First-principles data

Within binary-encounter-Bethe (BEB) theory on G0W0 levels//ωB97X-D3(BJ), gaseous CF3CF=CH2 (name: 2,3,3,3-tetrafluoropropene) (remark: not checked against measurements) is found to have an electron energy at the ionization cross section maximum of 106 eV.

a single Co adatom on Ta(110) with Ir in a quarter of its top layer was studied in r2SCAN+rVV10 (remark: the added element's arrangement is assumed), where its distance to the closest Ta atom at the transition state for the easiest surface hop equals 2.41 angstrom, its saddle-point height over the outermost atom of the clean surface, lowest-energy hopping path equals 1.91 angstrom, its Bader charge at the saddle point of the lowest-barrier hop equals -0.35 e and its magnitude of the adatom's Hirshfeld magnetic moment (spin only) at the easiest hop's transition state equals 1.87 μ_B.

Within DFT (r2SCAN), an In atom (bonded to 5 O at 2.09 to 2.22 Å) (the lower in coupling of 2 such) in a-InZnO (In:Zn = 1:2) (defect-free quenched configuration #7) (remark: such values missed their lab check, which had only other elements; a learned potential made the glass) is found to have a ¹¹⁵In C_Q of 161 MHz and a η (EFG) of 0.27.

an Rh atom inserted into amorphous As2Se3 (energetically preferred site of each cell, arithmetic mean over cells) was studied in DFT (r2SCAN) (remark: not checked against measurements; a learned potential made the glass; the guest binds to a flaw of the glass in some cells), where its (3+/1+) charge transition level above the VBM equals 0.04 eV and its (1+/1-) charge transition level above the VBM equals 0.63 eV.

Ge on Zr's site next to Y on Zr's site in monoclinic ZrO2 (space group P21/c) (in its lowest form at each charge) was studied in DFT (r2SCAN) (remark: the pair may not be bound; its two charges lie on unlike sites or axes; not checked against measurements), where its (1-/3-) charge transition level above the VBM equals 3.29 eV, its d(ET − EV)/dp, -1/-3 level equals 47 meV/GPa and its shift per unit pressure of the (-1/-3) trap depth measured from the conduction band edge, EC − ET equals -46 meV/GPa.

Ir on Al's site in α-Al2O3 (space group R-3c) (charge +1, spin 1/2, about C3 symmetry, nucleus: Al with 6 O at 1.81 to 2.07 Å, 2.72 Å from the atom with the most spin) was studied in r2SCAN on HSE06 geometries, where its e²qQ/h of ²⁷Al equals 7.14 MHz and its Voronoi atomic spin population ρ equals 0.002 electrons.

the β-Si3N4(10-10) surface bearing 4.5 NH2 and 4.5 NH per nm², with 4.5 HCl per nm² adsorbed (1.32 nm^2 surface supercell) was studied in r2SCAN+rVV10, where its Bader charge before modification (mean), lifted surface N bonded to 2 added H equals -1.57 e and its mean Bader charge of lifted surface N bonded to 2 H from the added atoms, after modification equals -1.13 e.

Within transition-state theory on rev-vdW-DF2//r2SCAN+rVV10, the reaction SiH3CH3(g) → SiH2CH3* + H* (dissociative adsorption) at the two atoms of one dimer (bare Si and bare Si) on otherwise H-passivated 3C-SiC(001)-2×1 (periodic surface cell, 1.52 nm²) (remark: r2SCAN+rVV10 missed its lab check on barriers) is found to have a log10 of the reaction rate per free site in s⁻¹ from the gas at 1 Torr and 1100 °C of 3.0, a log10 of the reaction rate per free site in s⁻¹ from the gas at 1 Torr and 1350 °C of 2.9, a log10 of the reaction rate per free site in s⁻¹ from the gas at 1 Torr and 1600 °C of 2.9, a log10 of the rate constant in s⁻¹ from the adsorbed state at 1100 °C of 11.9, a log10 of the rate constant in s⁻¹ from the adsorbed state at 1350 °C of 12.0 and a log10 of the rate constant in s⁻¹ from the adsorbed state at 1600 °C of 12.1.